First-principles data

initially bare monoclinic HfO2(-111), after adding 5.3 HF per nm², one impact of a neutral 25 eV Ar atom, incident along the normal, on a line that passes 1.68 Å from H 0.8 Å below the top and 1.51 Å from O 1.7 Å below the top, slab at 0 K, depths below the host's highest atom, negative above it; r²SCAN molecular dynamics (remark: one trajectory, not a mean); depth z of the projectile 40.2 fs into the simulation: 0.77 Å; depth z of the projectile 49.2 fs into the simulation: 0.21 Å; depth z of the projectile 58.2 fs into the simulation: -0.36 Å; depth z of the projectile 67.2 fs into the simulation: -0.95 Å; depth z of the projectile 85.2 fs into the simulation: -2.13 Å; depth z of the projectile 94.2 fs into the simulation: -2.72 Å